First-principles data

- Si(111), with one H on each top Si atom, etch step (*Si)3Si• + Cl2(g) → (*Si)3SiCl + Cl(g) (the dangling bond taking Cl from Cl2), 1.15 nm² cell: rev-vdW-DF2//r2SCAN+rVV10 (remark: not checked against measurements; other bonds change too) desorption energy of the gas-phase product 1.60 eV
- α-cristobalite SiO2(101) surface with a single-silanol density of 4.9 nm⁻², reaction O-SiMe2(NMe2)* + MeOH → O-SiMe2(OMe)* + HNMe2 (co-reactant's ligand exchange; following O-H* + SiMe2(NMe2)2 → O-SiMe2(NMe2)* + HNMe2; the grafted Si is bonded to one O of the surface), in-plane supercell area 1.63 nm²: RPBE//r2SCAN+rVV10 (remark: not checked against measurements; includes a rearrangement after desorption; the by-product is still bonded) desorption energy of the gaseous product -1.59 eV
- (110) surface of niobium carrying 0.8 Br per nm² on the terrace, etch step *NbBr + *Br → NbBr2(g) (the Nb is an adatom, and takes Br from the terrace), 1.23 nm² slab cell: rev-vdW-DF2//r2SCAN+rVV10 (remark: not checked against measurements; the open-shell product is less sure) product desorption energy 5.76 eV
- bare tetragonal SrTiO3(001), SrO-ended, etch step *OH + *OH → *O + H2O(g) (H2O forming from OH and a neighbouring OH; once the site has reacted with 2 HBr), 1.21 nm² cell: HSE06-D3(BJ)//r2SCAN+rVV10 (remark: not checked against measurements; the product is barely a minimum) product desorption energy 1.07 eV
- amorphous Si3N4 with 4.3 NH2 and 4.3 NH per nm², etch step (*N)2SiF2 + HF(g) + H2O(g) → (*N)SiF3 + *NH + H2O(g) (HF breaking the Si-N back bond, with H2O as the proton's relay; once the site has reacted with 1 HF), at the Si that starts bonded to F at 1.59, F at 1.61, N at 1.73 and N at 1.75 Å, whose 1.73 Å bond breaks, 1.16 nm² cell: rev-vdW-DF2//r2SCAN+rVV10 (remark: not checked against measurements; a better way to the gas may need less; its edge-sharing tetrahedra may be unusually reactive; one patch of a glass that a learned potential made; one site of one small amorphous model; the surface is metastable, as it has a lower form) desorption energy of the gas-phase product 0.54 eV
- hydroxylated m-HfO2(-111) with 2.3 terminal and 2.3 bridging OH/nm², etch step *Hf + *OH + HCl(g) → *Hf-Cl + H2O(g) (HCl turning OH into H2O), 1.31 nm² slab cell: r2SCAN+rVV10 (remark: not checked against measurements; a better way to the gas may need less; other bonds change too) product desorption energy 3.06 eV
- Cl-covered Si(001)-2×1, reaction P(SiH3)3(g) + Cl* → P(SiH3)2* + SiH3Cl(g) (exchange with a surface group; the two bonds swap partners) at a surface Ge atom next to Si, 2.36 nm² cell: HSE06-D3(BJ)//r2SCAN+rVV10 (remark: not checked against measurements; includes a rearrangement after desorption) desorption energy of the gaseous product -0.21 eV
- H/Al0.25Ga0.75N(000-1), reaction Mg(C5H5)2(g) + H* → MgC5H5* + C5H6(g) (exchange with a surface group; the molecule's C atom bonds to the surface group's H atom, and the rest of the molecule stays on the surface) at a surface N atom, H adatoms at 0.75 per surface atom, 1.04 nm² cell: RPBE//r2SCAN+rVV10 (remark: not checked against measurements; includes a rearrangement after desorption; one random arrangement of the alloy) desorption energy of the gaseous product -1.33 eV